Computed values

yttrium silver zirconium selenide Y$_3$Ag$_3$ZrSe$_8$ (space group R$\bar{3}$m, rhombohedral)
functional: r2SCAN with spin–orbit coupling
spin splitting ΔE$_{VB}$: 0.00 meV
valence-band spin-splitting strength α$_v$: 0.00 eV Å
spin-splitting energy ΔE (CB): 0.00 meV
conduction-band spin-splitting coefficient α: 0.00 eV Å

V4Mo3Ru (space group Pmmm)
functional: r²SCAN
mean net atomic charge of V from Bader analysis: 0.77 e
mean net atomic charge of Mo from Bader analysis: -0.58 e
mean net atomic charge of Ru from Bader analysis: -1.34 e

barium copper chromium fluoride BaCuCrF$_7$ (space group Cc, monoclinic)
functional: r2SCAN+U
magnitude of C$_Q$(Cu): 146 MHz
highest-frequency Cu NQR line: 73.0 MHz
electric field gradient V$_{zz}$ at Cr: -1.41 ×10²¹ V/m²
electric field gradient asymmetry η at the chromium nucleus: 0.37
magnitude of C$_Q$(Cr): 5.11 MHz
highest-frequency Cr NQR line: 2.61 MHz

barium scandium molybdenum oxide Ba$_2$ScMoO$_6$ (space group I4/mmm, tetragonal)
functional: r2SCAN+U
energy above hull (E$_{hull}$): 0.0 meV/atom
ρ: 6.17 g cm⁻³

tantalum cobalt arsenide TaCoAs (space group Pnma, orthorhombic)
functional: r²SCAN
ρλ product along the least favorable axis: 29.4 ×10⁻¹⁶ Ω m²
spin polarization of the current: 46 %

Ba$_2$InSbTe$_5$ (space group Pnma, orthorhombic)
functional: r2SCAN+rVV10
Pugh's ratio B/G: 1.95
P-wave velocity V$_P$: 3.08 km/s
transverse speed of sound: 1.70 km/s
average acoustic velocity: 1.90 km/s
θ$_{Debye}$: 171 K
minimum lattice contribution to the thermal conductivity: 0.33 W/m-K

CoCu$_2$Fe$_3$O$_{24}$P$_6$ (space group R3, rhombohedral)
functional: r2SCAN+U
energy above hull (E$_{hull}$): 83 meV/atom
ρ: 3.61 g cm⁻³

Hf4BCS2 (space group P2/m)
functional: r²SCAN
mean net atomic charge of Hf from Bader analysis: 1.83 e
mean net atomic charge of B from Bader analysis: -2.23 e
mean net atomic charge of C from Bader analysis: -2.26 e
mean net atomic charge of S from Bader analysis: -1.42 e

lanthanum rhodium silicide LaRh$_3$Si$_2$ (space group Imma, orthorhombic)
functional: r²SCAN
electric field gradient V$_{zz}$ at La: 19.5 ×10²¹ V/m²
electric field gradient asymmetry η at the lanthanum nucleus: 0.19
magnitude of C$_Q$(La): 97.2 MHz
highest-frequency La NQR line: 20.8 MHz
electric field gradient V$_{zz}$ at Si: -3.11 ×10²¹ V/m²
electric field gradient asymmetry η at the silicon nucleus: 0.81

intermetallic La$_3$Ni$_4$Cu$_2$ (space group C2/m, monoclinic)
functional: r²SCAN
interband part of Im ε(ω) at a photon energy of 3 eV: 14
interband part of Im ε(ω) at a photon energy of 5 eV: 6.4

yttrium rhodium copper boride Y$_2$Rh$_4$Cu$_2$B (space group I4/mmm, tetragonal)
functional: r²SCAN
interband part of Im ε(ω) at a photon energy of 0.5 eV: 10
interband part of Im ε(ω) at a photon energy of 0.75 eV: 13
interband part of Im ε(ω) at a photon energy of 1 eV: 14
interband part of Im ε(ω) at a photon energy of 1.25 eV: 32
interband part of Im ε(ω) at a photon energy of 1.5 eV: 31
interband part of Im ε(ω) at a photon energy of 2 eV: 21

lanthanum titanium niobium oxide LaTiNbO$_6$ (space group Pna2$_1$, orthorhombic)
functional: HSE
calculated minimum vertical gap between the valence and conduction bands: 4.45 eV
calculated fundamental gap including spin–orbit effects: 4.44 eV

NbMo3B4 (space group Amm2)
functional: r²SCAN
elastic modulus c$_{44}$: 221 GPa
elastic modulus c$_{55}$: 208 GPa
elastic modulus c$_{66}$: 254 GPa

cesium copper hafnium sulfide Cs$_2$Cu$_2$HfS$_4$ (space group C2/m, monoclinic)
functional: r2SCAN shifted to the HSE06 gap
zero-frequency electronic refractive index: 2.51
high-frequency dielectric constant: 6.30
real refractive index (589 nm): 2.76
birefringence Δn at long wavelengths: 0.360
birefringence at a wavelength of 589 nm: 0.583
direct absorption edge (α = 1 μm⁻¹): 1.87 eV

barium strontium yttrium oxide Ba$_2$SrYO$_4$ (space group P2/m, monoclinic)
functional: r²SCAN
energy width ΔE of the hyperbolic window: 0.73 eV
average imaginary part of the interband relative permittivity (800–2500 nm): 0.92

intermetallic V$_3$W (space group Immm, orthorhombic)
functional: r²SCAN
interband part of Im ε(ω) at a photon energy of 3 eV: 21
interband part of Im ε(ω) at a photon energy of 5 eV: 14

intermetallic Fe$_3$Co$_5$ (space group R$\bar{3}$m, rhombohedral)
functional: r²SCAN
average Bader volume of Fe: 10.8 Å³
average Bader volume of Co: 11.6 Å³

magnesium iridium indium boride Mg$_2$Ir$_4$In$_2$B (space group I4/mmm, tetragonal)
functional: r²SCAN
elastic modulus c$_{11}$: 314 GPa
elastic modulus c$_{12}$: 78.3 GPa
elastic modulus c$_{13}$: 121 GPa
elastic modulus c$_{33}$: 257 GPa
elastic modulus c$_{44}$: 41.6 GPa
elastic modulus c$_{66}$: 84.3 GPa

La4GeSbS2 (space group P2/m)
functional: r2SCAN+rVV10
density of states at the Fermi energy: 0.30 per eV per atom

Rb2Cd3ZnF12 (space group R-3m)
functional: r²SCAN
fluorine 2p occupation number per atom: 5.7
normalized first moment of the occupied F 2p projected density of states about E$_F$: -1.97 eV

intermetallic Y$_2$MnNi$_2$ (space group Immm, orthorhombic)
functional: r²SCAN
yttrium 4d density of states at the Fermi energy per eV per yttrium atom: 0.93
manganese 3d density of states at the Fermi energy per eV per manganese atom: 0.51
nickel 3d density of states at the Fermi energy per eV per nickel atom: 0.33

AgP$_2$Se$_6$Tm (space group P$\bar{3}$1c, trigonal)
functional: HSE
remark: 4f levels left out
calculated VBM–CBM gap: 2.49 eV

CuCmOS (space group P4/nmm, tetragonal)
functional: r²SCAN
largest spin magnetic moment in an atom-centered sphere: 6.31 μB

francium lithium bismuth iodide Fr$_2$LiBiI$_6$ (space group Fm$\bar{3}$m, cubic)
functional: r2SCAN+rVV10
electron effective mass: 0.39 m₀